Calculated properties

Q: What does r2SCAN give for Ru₃ThC (#221)?
A: The compression modulus is 236 GPa.

Task: estimate the r2SCAN result for Ga₂CoIO₈ (#65).
Answer: net magnetic moment μ 0.00 Bohr magnetons per atom

Q: What does r2SCAN give for RhSr (#194)?
A: The Fermi-level density of states is 0.35 per eV per atom.

Task: estimate the r2SCAN result for Zn₆HfMg₂ (#71).
Answer: principal component of the electric field gradient at the magnesium site 0.15 ×10²¹ V/m², η of the EFG at Mg 0.80, magnitude of e²qQ/h at the Mg site 0.740 MHz, highest NQR transition frequency for Mg 0.202 MHz, principal component of the electric field gradient at the hafnium site 11.7 ×10²¹ V/m² and η of the EFG at Hf 0.86

Q: What does r2SCAN+rVV10 give for BiTl₃I₄Br₂ (#5)?
A: The effective hole mass 3° away from the [101] direction is 0.51 m₀, the effective mass of holes in the b direction is 0.55 m₀ and the effective hole mass 6° away from the [101̄] direction is 1.1 m₀.

Task: estimate the r2SCAN result for La₃Ca₂Si₃O₁₃ (#176).
Answer: magnitude of e²qQ/h at the La site 72.3 MHz, highest NQR transition frequency for La 15.5 MHz, principal component of the electric field gradient at the silicon site 1.41 ×10²¹ V/m² and η of the EFG at Si 0.86

Q: What does r2SCAN give for Pd₃LaSi (#74)?
A: The mean La Bader volume is 21.8 Å³, the mean Pd Bader volume is 20.7 Å³ and the mean Si Bader volume is 14.0 Å³.

Task: estimate the r2SCAN result for RhW (#51) (remark: metallic, and in good metals electrons carry most of the heat).
Answer: Wiedemann–Franz electronic thermal conductivity at 300 K 56 W/m·K, K/G 2.05, longitudinal wave speed cL 5.64 km/s, speed of sound (transverse waves) 3.06 km/s, average acoustic velocity 3.42 km/s, ΘD 416 K and minimum lattice thermal conductivity 1.1 W/m·K